Computed values

* C-substituted BP (F-43m, 1.56% C occupancy on the B site, 6.7×10²⁰ cm⁻³), periodically repeated neutral dopants, lattice constants fixed at the undoped r2SCAN values: DFT (r2SCAN) (remark: the same calculation in HSE06 missed its lab check) change from spin-orbit coupling in the optical effective mass (undoped host with as many electrons in rigid bands) 0.0 %
* In-doped wurtzite CdSe (P6₃mc) with 6.25% of the Cd sites replaced by In (1.1×10²¹ cm⁻³), periodic doping with neutral atoms, cell held at the pristine r2SCAN+rVV10 size and shape: DFT (r2SCAN) (remark: the same calculation in HSE06 missed its lab check) change from spin-orbit coupling in the optical effective mass (undoped host with as many electrons in rigid bands) 0.0 %
* α-Ga2O3 (R-3c) with Hf on 6.25% of the Ga sites (2.6×10²¹ cm⁻³), periodic array of neutral dopants, at the undoped r2SCAN lattice: DFT (r2SCAN) (remark: the same calculation in HSE06 missed its lab check) change from spin-orbit coupling in the optical effective mass (undoped host with as many electrons in rigid bands) 0.0 %
* Sb-substituted ZnTe (F-43m, 3.12% Sb occupancy on the Te site, 5.6×10²⁰ cm⁻³), periodic doping with neutral atoms, cell held at the pristine r2SCAN+rVV10 size and shape: DFT (r2SCAN) (remark: the same calculation in HSE06 missed its lab check) change from spin-orbit coupling in the optical effective mass (undoped host with as many holes in rigid bands) 13 %
* cubic SrTiO3:Y (Pm-3m) with Y_Sr on 3.7% of Sr sites, 6.2×10²⁰ cm⁻³, periodically repeated neutral dopants, lattice constants fixed at the undoped r2SCAN values: DFT (r2SCAN) (remark: the same calculation in HSE06 missed its lab check; forms that distort the whole host were lower) change from spin-orbit coupling in the optical effective mass (undoped host with as many electrons in rigid bands) 2 %